{"compound": "rock salt GaN with compensating vacancies on 2.08% of the cation sites and compensating vacancies on 2.08% of the N sites", "system": "unstrained Ga47N47 supercell", "method": "r2SCAN+rVV10", "remark": "this method missed its lab check", "energy relative to the wurtzite-type (B4) structure [meV per formula unit]": 780.0}
{"compound": "reaction of Ru(CH2CHCHCH2)* with O* forming Ru* and CH2CHCHCH2O* on Ru(0001)", "method": "RPBE//rev-vdW-DF2", "remark": "this method puts whole depositions too far uphill", "ΔE of reaction with adsorbates at infinite separation [eV]": 0.96}
{"compound": "NiAl", "space_group": "Pm-3m", "system": "Ga on Ni's site", "method": "optB86b-vdW on r2SCAN geometries", "remark": "not checked against measurements", "solution energy of Ga relative to bulk Ga and bulk Ni [eV]": 1.83}
{"compound": "non-crystalline Si3N4", "method": "PBEsol on r2SCAN+rVV10 cells", "remark": "a learned potential made the glass", "calculated HOMO-LUMO gap, band tails counted [eV]": 2.91}
{"compound": "rutile stannic oxide", "system": "substitutional In impurity at the Sn site (InSn), atoms exchanged with reservoirs of the pure elements", "method": "HSE", "remark": "a lower state may be missing; not checked against measurements", "ΔHf (EF = E_VBM + Eg/2) [eV]": 1.98, "favoured charge state with the Fermi energy at the middle of the band gap [e]": -1, "defect formation energy at the valence band maximum (q = +1) [eV]": 2.87, "defect formation energy at the valence band maximum (q = 0) [eV]": 2.90, "defect formation energy at the valence band maximum (q = -1) [eV]": 3.41}
{"compound": "the gas-phase dissociative electron attachment e⁻ + CoOBr2 → CoOBr⁻ + Br", "method": "B2GP-PLYP-D3(BJ)//ωB97X-D3(BJ)", "remark": "not checked against measurements", "reaction threshold energy from thermochemistry at 0 K [eV]": -2.21}
{"compound": "the gas-phase dissociation RuI(CO)4 → Ru(CO)4 + I", "method": "B2GP-PLYP-D3(BJ)//ωB97X-D3(BJ)", "remark": "not checked against measurements", "bond dissociation energy at 0 K [eV]": 1.83}
{"compound": "N2* → 2 N* on F-precovered Ir(211) (11.0 F/nm²)", "system": "in-plane cell area 1.09 nm²", "method": "RPBE//rev-vdW-DF2", "remark": "the barrier may be too high, as the path starts above the reactants' lowest state; the layer rearranges into a higher form than its reference, and a lower one may exist", "ETS − E(gas-phase reactant) [eV]": 3.25, "ETS(covered) − ETS(clean), both relative to the gas phase [eV]": 1.86}
{"compound": "amorphous SiO2 with 4.1 OH per nm²", "system": "tetrakis(dimethylamido)hafnium adsorbed on a full inhibitor layer of pivalic acid (bound by tBuCOOH + OH* → C5H9O2* + H2O; 2.8 per nm²), 1.45 nm² cell", "method": "transition-state theory on r2SCAN+rVV10", "remark": "not checked against measurements; one patch of a glass that a learned potential made; the slab has a lower form; with estimated vibrations", "log10(k_des/s⁻¹) for molecular desorption at 150 °C": 11.7}
{"compound": "monoclinic zirconium dioxide", "space_group": "#14", "system": "Zr self-interstitial (Zr_i), charge -1, spin 1/2, about C1 symmetry, nucleus: Zr with 6 O at 2.13 to 2.48 Å and 2 Zr at 2.63 to 2.67 Å, part of the defect, 2.67 Å from the atom with the most spin", "method": "r2SCAN on HSE06 geometries", "remark": "not checked against measurements", "quadrupolar coupling constant of ⁹¹Zr [MHz]": -53.4}
{"compound": "Ta5N6", "space_group": "P63/mcm", "system": "interstitial Cu", "method": "r²SCAN", "QTAIM atomic charge q(Cu) [e]": 0.77, "local magnetic moment on Cu [μB]": 0.0, "trace of the relaxation volume tensor [Å³]": 4.8, "minimum Cu-N distance [Å]": 2.18}
{"compound": "gaseous ZnCl2⁺", "system": "doublet, cation of: zinc dichloride", "method": "ωB97X-D3(BJ)", "harmonic vibrational wavenumber (mode 1 of 4, in increasing order) [cm-1]": 67, "harmonic vibrational wavenumber (mode 2 of 4, in increasing order) [cm-1]": 75, "harmonic vibrational wavenumber (mode 3 of 4, in increasing order) [cm-1]": 230, "harmonic vibrational wavenumber (mode 4 of 4, in increasing order) [cm-1]": 498}
{"compound": "amorphous oxide of In and Zn in the atomic ratio 1:1", "system": "Zn atom (bonded to 4 O at 1.91 to 2.06 Å), defect-free quenched configuration #2", "method": "LAK on r2SCAN geometries", "remark": "such values missed their lab check; a learned potential made the glass", "⁶⁷Zn NQCC (C_Q) [MHz]": -12.9}
{"compound": "aqueous reaction Si(OH)3-N(SiH3)2 + F⁻ (Si–N cleavage, SiN_x cluster model)", "system": "3 added explicit waters, c(etchant) = 1 mol/L, along the associative path", "method": "ωB97M-V/C-PCM//B3LYP-D4", "remark": "this method missed its lab check; ωB97M-V's Si-N barriers are far below those from measured etch rates", "effective activation Gibbs energy at 25 °C (maximum rise above the lowest preceding minimum, reactants included) [kJ/mol]": 73.8, "log10 of the per-bond transition state theory rate in s⁻¹ at 25 °C in 1 M etchant": -0.1}
{"compound": "clean Si(001)-2×1 with rebonded SB steps", "system": "reaction H2O(g) → OH* + H* (dissociative adsorption) at the two atoms of the upper terrace's last dimer (bare Si and bare Si), 4.73 nm² cell", "method": "rev-vdW-DF2//r2SCAN+rVV10", "remark": "not checked against measurements; the steps were kept buckled, though a level form with spins is lower in some methods", "adsorption energy of the reactant before it reacts (negative values mean binding) [eV]": -0.81, "E_rxn (product vs. separated reactants) [eV]": -2.34}
{"compound": "La in place of Hf at the head-to-tail 90° domain wall on (011) in polar orthorhombic (Pca21) HfO2", "system": "a twin that exchanges b and c, by the operation (a,c,b), charge -1, defect at (0.5, 0.5, 0) of the non-polar parent's cell, one defect per 74 Å² of wall", "method": "PBEsol on r2SCAN+rVV10 geometries", "remark": "not checked against measurements; the two domains differ here, though by symmetry they shouldn't; the periodic cell distorts the wall's potential step; uncorrected for its images' field, which can attract the wall", "magnitude of the energy change of the defect from one domain to the other [eV]": 0.067}
{"compound": "dissociative electron attachment to gas-phase InH2F yielding F⁻ and InH2", "method": "PBE0-D3(BJ)//ωB97X-D3(BJ)", "remark": "not checked against measurements", "reaction threshold energy from thermochemistry at 0 K [eV]": 1.71}
{"compound": "gaseous GeMe3(NHtBu)⁺", "system": "doublet, cation of: (tert-butylamino)trimethylgermane", "method": "ωB97X-D3(BJ)", "Ge partial atomic charge (Hirshfeld) [e]": 0.50, "Hirshfeld charge on each CH3 ligand [e]": 0.00, "Hirshfeld charge on the tert-butylamido ligand [e]": 0.51, "net Hirshfeld spin population at the Ge site": 0.03, "Hirshfeld spin density on each methyl ligand": 0.03, "Hirshfeld spin population on the tert-butylamido ligand": 0.93}
{"compound": "aqueous reaction with reactants SiF3(NHSiH3) and H2O and products SiH3(NH2) and SiF3(OH)", "system": "1 M undissociated species in pure water, implicit solvent only", "method": "DLPNO-CCSD(T)/CBS//B3LYP-D4 plus ωB97M-V/SMD solvation", "remark": "checked against only a few measurements", "ΔG_rxn at 25 °C [kJ/mol]": -30.7}
{"compound": "amorphous oxide with a metal composition of In:Ga:Zn = 4:2:3", "system": "O atom (bonded to 2 In and 2 Zn; 3.64 Å from the defect) at interstitial H (charge -1; as a hydroxyl; nearest metals Ga at 2.4 Å, Zn at 2.6 Å, Zn at 2.8 Å, In at 2.9 Å and Ga at 3.0 Å)", "method": "r²SCAN", "remark": "such values missed their lab check; a learned potential made the glass; metals trap two of the electrons, and in HSE06 such forms are almost never as stable as charge +1", "¹⁷O quadrupole coupling constant (C_Q) [MHz]": 2.86, "EFG asymmetry parameter η": 0.44}
{"compound": "reaction CF3CH2CHF2(g) + e⁻ → CHF2CH2(g) + CF3⁻(g)", "system": "parent molecule: 1,1,1,3,3-pentafluoropropane", "method": "r2SCAN-D4//ωB97X-D3(BJ)", "remark": "not checked against measurements", "reaction threshold energy from thermochemistry at 0 K [eV]": 2.37}
{"compound": "third transition state in the aqueous cleavage of the Al-O bond of Al(OH)2(H2O)-OSi(OH)3 (a cluster model of a silicate of Al) by acetic acid", "system": "3 further explicit waters, etchant at 1 mol/L, a path on which the metal first binds the new group; at this point: Al-O breaks", "method": "B3LYP-D4/C-PCM", "Al–O distance to the leaving group [Å]": 2.935, "magnitude of the unstable-mode frequency [cm-1]": 62}
{"compound": "amorphous InGaZnO4 with 6.9 OH per nm²", "system": "C atom (in C4H10Al; bonded to 2 H, C and Al; C-C 1.53 Å, C-Al 1.97 Å) of reacted AlEt3 (split into C4H10Al (on O) and C2H5 (on Ga)), coverage 0.86 per nm²", "method": "PBEsol ΔSCF on r2SCAN+rVV10 geometries", "remark": "not checked against measurements; one small patch, and a learned potential made the glass; the surface is metastable, as it has a lower form; other products may be lower", "C 1s binding energy shift relative to C bonded to 2 H, C and Al in gas-phase triethylaluminum [eV]": -1.10}
{"compound": "perovskite SrTiO3 with 2 Ga for Ti and 1 O vacancy in 4 formula units", "system": "lowest arrangement found, stress-free, space group Amm2, pseudocubic axes a ≤ b ≤ c", "method": "GGA-PBEsol", "remark": "the same calculation in PBEsol on the r2SCAN+rVV10 structure missed its lab check", "ion-clamped dielectric constant in the a direction": 4.77, "ε∞ along b": 5.04, "optical permittivity ε∞ along c": 4.60}
{"compound": "lone Ru atom adsorbed on Ta(110) with both in-plane lattice constants expanded by 1.5%", "method": "transition-state theory on r2SCAN+rVV10", "remark": "not checked against measurements", "Γ_hop per path in the easiest direction at 25 °C [s⁻¹]": 2.3, "Γ_hop per path in the easiest direction at 100 °C [s⁻¹]": 560, "Γ_hop per path in the easiest direction at 250 °C [s⁻¹]": 290000, "Γ_hop per path in the easiest direction at 400 °C [s⁻¹]": 9.1e+06}
{"compound": "Ta(CH3)(ads) on TaSi2(10-12) with Si termination", "method": "r2SCAN+rVV10//rev-vdW-DF2", "remark": "the same calculation in rev-vdW-DF2 missed its lab check", "energy of formation from Ta(s), CH4(g) and H2(g) [eV]": 0.34}
{"compound": "gaseous WOF4", "system": "name: tetrafluorooxotungsten", "method": "PBE0-D3(BJ)//ωB97X-D3(BJ)", "remark": "not checked against measurements", "IE_v [eV]": 13.87, "ionization energy (adiabatic) [eV]": 12.68, "E(neutral) − E(anion) with both at the neutral equilibrium geometry [eV]": 1.85, "adiabatic electron affinity [eV]": 2.30, "VDE (anion) [eV]": 2.97}
{"compound": "an antiparallel bilayer of HfSe2 sliding from AbC AcB to AbC BaC stacking", "system": "sites lettered from the bottom, anions in capitals", "method": "HSE06-D3(BJ) on r2SCAN+rVV10 geometries", "remark": "not checked against measurements", "change in the electrostatic potential rise from the vacuum below to the vacuum above [mV]": -102.8, "switchable 2D polarisation (half the magnitude of the change in vertical dipole per unit area) [pC/m]": 0.455}
{"compound": "gas-phase reaction Ti(tBu)Cl3 → TiCl3 + tBu", "method": "a collision-limit estimate on PBE0-D3(BJ)", "remark": "not checked against measurements", "log10 of the upper limit to the high-pressure-limit rate constant (s⁻¹) at 200 °C": 0.0, "log10 of the upper limit to the high-pressure-limit rate constant (s⁻¹) at 300 °C": 3.4, "log10 of the upper limit to the high-pressure-limit rate constant (s⁻¹) at 400 °C": 5.8}
{"compound": "TiN(111), with a full layer of NH in the places of the next N versus amorphous HfO2 with 6.7 OH per nm²", "system": "initial uptake of tetrakis(dimethylamido)hafnium after the inhibitor butanethiol (100 Pa; a layer with a one-molecule gap in each cell wherever it stays), precursor partial pressure 10 Pa", "method": "transition-state theory on r2SCAN+rVV10 (no better than guessing on published processes)", "remark": "this method missed its lab check on sticking probabilities; first steps on ideal surfaces, not a film's selectivity; one patch of a glass that a learned potential made; this approach missed its lab check on selectivity; uptake on HfO2 is rough", "log10 of the uptake rate on NH-covered TiN over that on HfO2 (150 °C)": -7.2, "log10 of the uptake rate on NH-covered TiN over that on HfO2 (250 °C)": -7.3}
{"compound": "β-ZrF4(100) with one added ZrF4 unit", "system": "reaction Zr(C2H5)2* + F* + Zn(C2H5)2(g) → Zr(C2H5)3* + ZnF(C2H5)(g) at the added Zr atom (originally bonded to 6 F), 1.54 nm² cell", "method": "HSE06-D3(BJ)//r2SCAN+rVV10", "remark": "not checked against measurements", "reaction energy for uptake of the ligand [eV]": 1.69}
{"compound": "solid Ru(C12H27P)2(C3H5O3)2(CO)2 (C12H27P has SMILES CCCCP(CCCC)CCCC, C3H5O3 has SMILES COCC(=O)[O-])", "system": "molecular crystal, space group C2/c, 2 formula units per primitive cell", "method": "PBE0-D4//rev-vdW-DF2", "remark": "the same calculation in rev-vdW-DF2 missed its lab check on differences between like compounds", "vibrationless sublimation energy Δ_subE at 0 K [kJ/mol]": 187.5, "enthalpy of sublimation at 298 K, estimated as the static sublimation energy minus 2RT [kJ/mol]": 182.5, "D4 dispersion correction to the static sublimation energy [kJ/mol]": 198.4}